DFT results

Formula	Symmetry	System	Method	Remark	Result
orthorhombic HfScCuS₄	Imma	Nb replacing Hf (Nb_Hf)	r²SCAN with HSE06 band edges	-	number of singly occupied orbitals in the +1 charge state 0.00; number of singly occupied orbitals in the 0 charge state 1
trigonal SiC (silicon carbide)	P3m1	Si vacancy defect (Vac_Si), Wyckoff position 1b at (1/3, 2/3, 0.2)	r²SCAN with HSE06 band edges	-	number of singly occupied orbitals in the +2 charge state 0.00; number of singly occupied orbitals in the +1 charge state 1; number of singly occupied orbitals in the 0 charge state 0.00; number of singly occupied orbitals in the -1 charge state 3; number of singly occupied orbitals in the -2 charge state 2
Zn3GaAlSe6	R3	Al vacancy	r²SCAN with HSE06 band edges	-	number of singly occupied orbitals in the -2 charge state 1; number of singly occupied orbitals in the -3 charge state 0.00
triclinic TaBi₃O₇	P1̄	W replacing Ta (W_Ta), 1b position, fractional coordinates 0, 0, 0.5	r²SCAN with HSE06 band edges	further charges may be stable	number of singly occupied orbitals in the +1 charge state 0.00; number of singly occupied orbitals in the 0 charge state 1
Cd3BeTe4	P-43m	In on Cd's site	r²SCAN+rVV10 with HSE06 band edges	-	number of singly occupied orbitals in the +1 charge state 0.00; number of singly occupied orbitals in the 0 charge state 1; number of singly occupied orbitals in the -1 charge state 0.00
monoclinic CdCu₂GeTe₃S	Cm	Co replacing Cu (Co_Cu)	r²SCAN+rVV10 with HSE06 band edges	further charges may be stable	number of singly occupied orbitals in the +1 charge state 3; number of singly occupied orbitals in the 0 charge state 2
cubic indium arsenide	F4̄3m	Ta replacing In (Ta_In)	r²SCAN+rVV10 with HSE06 band edges	further charges may be stable	number of singly occupied orbitals in the +2 charge state 0.00; number of singly occupied orbitals in the +1 charge state 1
monoclinic TaBiBa₂O₆	C2/m	La replacing Ba (La_Ba)	r²SCAN with HSE06 band edges	The perfect crystal gains by a distortion that a defect or a carrier set off in another calculation, so it is probably unstable at 0 K, and these numbers are for the undistorted form	number of singly occupied orbitals in the +1 charge state 0.00; number of singly occupied orbitals in the 0 charge state 1; number of singly occupied orbitals in the -1 charge state 0.00
cubic AlN (aluminum nitride)	F4̄3m	C replacing N (C_N)	r²SCAN with HSE06 band edges	-	number of singly occupied orbitals in the +2 charge state 3; number of singly occupied orbitals in the +1 charge state 2; number of singly occupied orbitals in the 0 charge state 1; number of singly occupied orbitals in the -1 charge state 0.00
trigonal LaSiBO₅	P3₁	N replacing O (N_O), 3a position with (x, y, z) = (0.33, 0.14, 0.31)	r²SCAN with HSE06 band edges	-	number of singly occupied orbitals in the +1 charge state 0.00; number of singly occupied orbitals in the 0 charge state 1; number of singly occupied orbitals in the -1 charge state 0.00
tetragonal GeS₂ (germanium disulfide)	P4₂/nmc	Sb replacing Ge (Sb_Ge)	r²SCAN+rVV10 with HSE06 band edges	-	number of singly occupied orbitals in the +1 charge state 0.00; number of singly occupied orbitals in the 0 charge state 1; number of singly occupied orbitals in the -1 charge state 0.00
GaAl3N4	P-43m	Fe on Ga's site	r²SCAN with HSE06 band edges	-	number of singly occupied orbitals in the +2 charge state 3; number of singly occupied orbitals in the +1 charge state 4; number of singly occupied orbitals in the 0 charge state 5; number of singly occupied orbitals in the -1 charge state 4